DFT results

We ran LDA on the P_B defect in AlB2-type ScB₂ (1 in every 16 substituted) (remark: doubtful: it includes the strain energy of another functional's geometry) and found that its substitution energy E_sub is -0.47 eV.
When vanadium replacing Ti (14-fold site) in Sn₇Ti₁₀ in P3̄1m (1 in every 20 substituted) is calculated with r²SCAN, the substitution energy E_sub is 0.70 eV.
When Ca substituting for Zn in wurtzite ZnS in P63mc (1 in 18) is calculated with PBEsol, the substitution energy E_sub is -1.61 eV.
We ran vdW-DF-cx on the Al_Hg defect (next to 1 S and 3 Se) in Hg₂Cd₄S₅Se in P3m1 (1 in every 6 substituted) (remark: doubtful: it includes the strain energy of another functional's geometry) and found that its substitution energy E_sub is -1.44 eV.
When the Nb_Ta defect in TaZr₃S₈ in R3̄m (1 in every 4 substituted) is calculated with PET-MAD-S 1.6 (machine-learned potential) (remark: doubtful: it includes the strain energy of another functional's geometry), the substitution energy E_sub is 0.10 eV.
We ran r²SCAN on the Ta_Y defect in ZnIr₂Y₃Mg₃ in P31m (1 in every 9 substituted) and found that its substitution energy E_sub is 1.71 eV.
We ran BEEF-vdW on the Te_Se defect in Bi₂Ag₂O₂SSe in P4mm (1 in every 4 substituted) (remark: doubtful: it includes the strain energy of another functional's geometry) and found that its substitution energy E_sub is 0.38 eV.
When Fe substituting for Pd (site 3 of 4) in Pd9NiIn2 in P4/mmm (1 in 18) is calculated with HSE06 (remark: doubtful: it includes the strain energy of another functional's geometry), the substitution energy E_sub is -0.23 eV.